| crystal | symmetry | theory | result |
|---|---|---|---|
| Zr4ZnAg3In4 | Imm2 | PET-MAD-S 1.6 (machine-learned potential) | volume 20.1 A^3/atom |
| Hf2MnRh intermetallic | P4/mmm | PBEsol+SOC | N(E) within ~0.2 eV of EF 0.320 states/eV per atom |
| Mg2CdZn2Se5 (magnesium cadmium zinc selenide) | R3m | GW (G0W0@r2SCAN) | computed min. direct gap 2.421 eV |
| Ti3ZnIn2 intermetallic | P4/mmm | HSE12s | computed E_gap 0.00 eV |
| ZrPtPdZn intermetallic | I-4m2 | optB88-vdW | enthalpy of formation -0.81 eV atom⁻¹ |
| Lu2CuAl3 intermetallic | P3m1 | SG4 | N(E) within ~0.2 eV of EF 0.516 states/eV per atom |
| Pb5C4Ge | I-4 | HSE06 hybrid DFT | N(E) within ~0.2 eV of EF 0.018 states/eV per atom |
| HfNb3O6 | R-3 | mTASK | CBM effective mass 2.70 m_0 |